Simulation summary

[vdW-DF2] Na2AlScTeSe3 (C2/m): electron band mass = 0.38 m0
[r2SCAN] ScIn2GaAl3N7 (Cm, monoclinic): electron band mass = 0.26 m0
[GAM] GaAlSe3 (C2/m): electron band mass = 0.19 m0
[WC] CaHgI2 (R-3m, rhombohedral) (remark: doubtful: it relaxed to a cell whose proportions differ from the given one's by over 8%): electron band mass = 0.72 m0
[r2SCAN] Sr2Ca2SnPb3Te8 (C2/m, monoclinic): electron band mass = 0.22 m0
[TASK] CsRb2Na15As6 (P31m, trigonal): electron band mass = 0.23 m0
[r²SCAN+rVV10] Cs3F2Cl (P-3m1, trigonal): electron band mass = 0.42 m0
[vdW-DF] GeS2 (P42/nmc, tetragonal): electron band mass = 0.22 m0
[HISS] Ag2Al6As3PTe4 (Fmm2, orthorhombic): electron band mass = 0.38 m0
[HSE12] WMo4S10 (Cm, monoclinic), sheet, 2-layer slab: electron band mass = 0.35 m0
[TASK] Mg3HfTiMnN6 (C2) (remark: doubtful): electron band mass = 1.20 m0
[PBEsol] B4CO4 (I-4, tetragonal): electron band mass = 0.55 m0
[LDA] RbMgAgTe2 (I-4m2, tetragonal): electron band mass = 0.15 m0
[LDA] Ca2In2S5 (P-3m1, trigonal), sheet, 1 ML: electron band mass = 0.19 m0
[r²SCAN+SOC] CsGaSe2 (C2/c, monoclinic) (remark: doubtful): electron band mass = 0.73 m0
[PBEsol] SrPb2Te2Se (C2/m): electron band mass = 0.18 m0
[r2SCAN] In3GaSc2P6 (C222, orthorhombic): electron band mass = 0.39 m0
[r2SCAN] KScTi2O6 (C2/c, monoclinic): electron band mass = 1.84 m0
[r2SCAN] Ba2PbZr3O9 (C2, monoclinic): electron band mass = 0.66 m0
[HSE06+D3(BJ)] In2SeS (Imm2, orthorhombic): electron band mass = 0.15 m0
[LDA] CaSb2F12 (C2, monoclinic), sheet, 1 ML: electron band mass = 0.97 m0
[r2SCAN] Mg4CdHg5S2Se8 (Pm, monoclinic): electron band mass = 0.07 m0
[WC] BeZnSiGeAs4 (I-4, tetragonal): electron band mass = 0.30 m0
[HSE06] HfSiO4 (I41/amd, tetragonal): electron band mass = 3.10 m0